When Sr$_{3}$MgZn$_{8}$ (space group #160) is calculated with DFT (r2SCAN), the worst-axis resistivity scaling figure of merit ρ$_{0}$ × λ is 19.1 ×10⁻¹⁶ Ω m².
We ran r2SCAN+rVV10 on TlAgScCl$_{5}$ (space group #15) and found that its modulus of the scandium nuclear quadrupole coupling e²Qq/h is 11.2 MHz and its frequency of the uppermost Sc NQR line is 2.15 MHz.
When CoNiZnGa (space group F-43m) is calculated with DFT (r2SCAN), the E$_{f}$ is -0.2 eV/atom.
When Ca$_{3}$CeV$_{4}$O$_{12}$ (space group #6) is calculated with r2SCAN+U, the volume is 11 Å³/atom.
We ran DFT (r2SCAN) on Hf$_{2}$Zn$_{3}$Al (space group #69) and found that its absorptive part ε$_{2}$ of the interband dielectric function averaged from 800 to 2500 nm is 24.
When PdPb$_{2}$ (space group #140) is calculated with DFT (r2SCAN), the shear modulus is 19.5 GPa, the Young's modulus is 53.9 GPa, the Poisson's ratio (μ) is 0.38, the density ρ is 12.2 g/cm³, the modulus of hydrostatic compression is 74.2 GPa and the universal elastic anisotropy (A$_{U}$) is 0.49.
We ran r2SCAN+rVV10 on WMo2Se6 (space group P-6m2) and found that its tungsten electric field gradient (V$_{zz}$) is -17.5 ×10²¹ V/m², its quadrupole asymmetry parameter for tungsten is 0.00, its molybdenum electric field gradient (V$_{zz}$) is -7.04 ×10²¹ V/m², its quadrupole asymmetry parameter for molybdenum is 0.00, its modulus of the molybdenum nuclear quadrupole coupling e²Qq/h is 3.74 MHz and its frequency of the uppermost Mo NQR line is 1.12 MHz.
We ran r2SCAN+rVV10 on C$_{10}$H$_{10}$Cd$_{2}$N$_{4}$O$_{10}$ (space group #14) and found that its pressure coefficient of the band gap dE_g/dP is -43.3 meV/GPa, its theoretical hydrostatic deformation potential of the gap (dE_g/dlnV) is 1.10 eV, its theoretical dE_g^dir/d ln V is -0.04 eV and its modulus of hydrostatic compression is 25.5 GPa.